Calculated properties

When the Σ27 (115)[1-10] symmetric tilt grain boundary in fcc Al is calculated with DFT-r2SCAN, the r_void,max (void center to nearest nucleus) is 2.16 Å. We ran DFT-r2SCAN on the asymmetric 52.2° grain boundary (5 -11 3)/(-5 -9 7) (Σ31) in fcc Cu and found that its circumradius of the largest empty Delaunay sphere through the nuclei is 1.94 Å. We ran DFT-r2SCAN on the Σ21 (541)[-111] symmetric tilt grain boundary in CsCl-type RhAl and found that its r_void,max (void center to nearest nucleus) is 2.05 Å. We ran DFT-r2SCAN on the Σ43 (761)[-111] symmetric tilt grain boundary in bcc Mo and found that its r_void,max (void center to nearest nucleus) is 2.02 Å.